DFT results

We ran r²SCAN on PbMgF6 (space group R-3) and found that its formation energy per atom is -2.76 eV/atom.

When K2SiAs2 (space group Ibam) is calculated with r2SCAN+rVV10, the formation energy per atom is -0.58 eV/atom.

We ran r²SCAN on W3Mn20C6 (space group R-3m) and found that its formation energy per atom is 0.09 eV/atom.

We ran r2SCAN+U on NaNi(SO4)F (space group C2/c) and found that its formation energy per atom is -1.92 eV/atom.

We ran r²SCAN on Ag3SbF12 (space group P-1) and found that its formation energy per atom is -1.73 eV/atom.

We ran r2SCAN+rVV10 on Cs3Sc2Cl9 (space group R-3c) and found that its formation energy per atom is -2.55 eV/atom.

We ran r²SCAN on Ca2Ni12P7 (space group P-6) and found that its formation energy per atom is -0.72 eV/atom.

When LiCa3OsO6 (space group R-3c) is calculated with r²SCAN, the formation energy per atom is -2.52 eV/atom.

We ran r²SCAN on K2SrBe2F8 (space group R-3m) and found that its formation energy per atom is -3.60 eV/atom.

We ran r²SCAN on Ga4SnS7 (space group Pc) and found that its formation energy per atom is -0.78 eV/atom.

We ran r2SCAN+rVV10 on ZrSe2 (space group P63mc) and found that its formation energy per atom is -1.56 eV/atom.

We ran r²SCAN on Ca2AgSbS4 (space group Fmm2) and found that its formation energy per atom is -1.35 eV/atom.